Simulation summary

1. monoclinic Sc4NS (space group No. 12): DFT (PBEsol) D(E) averaged from about 0.4 eV below to about 0.4 eV above EF 0.653 states/eV per atom
2. UB2 (space group P6/mmm): r²SCAN+D4 D(E) averaged from about 0.4 eV below to about 0.4 eV above EF 0.920 states/eV per atom
3. tetragonal Zr4NbGa3 (space group No. 140): r2SCAN meta-GGA D(E) averaged from about 0.4 eV below to about 0.4 eV above EF 0.910 states/eV per atom
4. orthorhombic Zr2Co3Ni3 (space group No. 47): DFT (PBEsol) D(E) averaged from about 0.4 eV below to about 0.4 eV above EF 0.916 states/eV per atom, spin polarization near EF -46.91 %, largest local spin magnetic moment μ_spin 0.827 μB
5. orthorhombic W2RuCuAl4 (space group No. 25): r²SCAN+SOC D(E) averaged from about 0.4 eV below to about 0.4 eV above EF 0.489 states/eV per atom
6. cubic AuInSn (space group No. 216), neutral interstitial helium (He_i), 24-atom cell: HSE06 hybrid DFT (remark: doubtful) D(E) averaged from about 0.4 eV below to about 0.4 eV above EF 0.254 states/eV per atom
7. ε-Fe5Al8, substitutional silver impurity at the iron site (Ag_Fe) (13-fold site), 1 in 10: MS-B86bl D(E) averaged from about 0.4 eV below to about 0.4 eV above EF 0.420 states/eV per atom, spin polarization near EF -33.58 %, net spin magnetisation per cell 13.31 μB, largest local spin magnetic moment μ_spin 2.095 μB
8. YNiIn (space group P31m), Sc substituting for Y, 1 in 9: r2SCAN meta-GGA D(E) averaged from about 0.4 eV below to about 0.4 eV above EF 0.677 states/eV per atom
9. monoclinic In6N2P3Sb (space group No. 6), substitutional sulfur impurity at the phosphorus site (S_P) (site 2 of 3), 1 in 6: HISS D(E) averaged from about 0.4 eV below to about 0.4 eV above EF 0.103 states/eV per atom
10. Ti4Co3 (space group R-3), Sc substituting for Ti (next to 7 Co and 7 Ti), 1 in 16: BEEF-vdW D(E) averaged from about 0.4 eV below to about 0.4 eV above EF 1.149 states/eV per atom, spin polarization near EF 15.65 %, net spin magnetisation per cell 6.888 μB, largest local spin magnetic moment μ_spin 0.802 μB
11. Mg2In9Ga (space group P4/mmm), Zn substituting for Mg, 1 in 4: r2SCAN meta-GGA D(E) averaged from about 0.4 eV below to about 0.4 eV above EF 0.386 states/eV per atom
12. TaSe2 (space group P-6m2), Pt substituting for Ta (site 1 of 3), 1 in 16: optB86b-vdW (remark: doubtful: the cells may differ in a second way, such as a distortion that only some of them made, so their differences needn't come from the stated change) D(E) averaged from about 0.4 eV below to about 0.4 eV above EF 0.540 states/eV per atom
13. monoclinic Zn2SnAs3 (space group No. 9): r²SCAN+rVV10 D(E) averaged from about 0.4 eV below to about 0.4 eV above EF 0.379 states/eV per atom
14. trigonal La7YCo3 (space group No. 143), neutral interstitial oxygen (O_i), 33-atom cell: DFT (PBEsol) D(E) averaged from about 0.4 eV below to about 0.4 eV above EF 1.103 states/eV per atom
15. LaScZn2 (space group P4/mmm), neutral Zn interstitial, 32-atom cell: r2SCAN meta-GGA D(E) averaged from about 0.4 eV below to about 0.4 eV above EF 0.749 states/eV per atom
16. tetragonal GeSiC (space group No. 119), substitutional arsenic impurity at the silicon site (As_Si), 1 in 10: SCAN+rVV10 D(E) averaged from about 0.4 eV below to about 0.4 eV above EF 0.130 states/eV per atom
17. monoclinic MgYAg6 (space group No. 12): DFT (PBEsol) D(E) averaged from about 0.4 eV below to about 0.4 eV above EF 0.388 states/eV per atom, G_VRH 27.70 GPa, isotropic Young's modulus in the Voigt–Reuss–Hill (VRH) scheme 75.63 GPa, νH 0.365
18. orthorhombic Ca2Pt3PdSi4 (space group No. 21), substitutional antimony impurity at the silicon site (Sb_Si) (site 2 of 3), 1 in 12: HSE06 hybrid DFT D(E) averaged from about 0.4 eV below to about 0.4 eV above EF 0.343 states/eV per atom
19. Zr4GaSb (space group P4/mcc), Hg substituting for Ga, 1 in 4: r²SCAN+SOC D(E) averaged from about 0.4 eV below to about 0.4 eV above EF 0.668 states/eV per atom
20. HfWRuC (space group P-6m2), neutral C interstitial, 32-atom cell: HSE06 hybrid DFT D(E) averaged from about 0.4 eV below to about 0.4 eV above EF 0.387 states/eV per atom
21. orthorhombic Pt5NiGe4 (space group No. 38), neutral missing platinum atom (v_Pt) (site 3 of 3), 30-atom cell: r2SCAN meta-GGA D(E) averaged from about 0.4 eV below to about 0.4 eV above EF 0.381 states/eV per atom
22. tetragonal Mo2CrPtN (space group No. 123), neutral missing molybdenum atom (v_Mo), 30-atom cell: r2SCAN meta-GGA (remark: doubtful) D(E) averaged from about 0.4 eV below to about 0.4 eV above EF 0.715 states/eV per atom, spin polarization near EF -5.87 %, net spin magnetisation per cell 6.827 μB, largest local spin magnetic moment μ_spin 2.270 μB
23. orthorhombic Pt6NiZn2 (space group No. 69): r2SCAN meta-GGA D(E) averaged from about 0.4 eV below to about 0.4 eV above EF 0.784 states/eV per atom
24. monoclinic Ba2Ir2BGe2 (space group No. 12): rev-vdW-DF2 D(E) averaged from about 0.4 eV below to about 0.4 eV above EF 0.376 states/eV per atom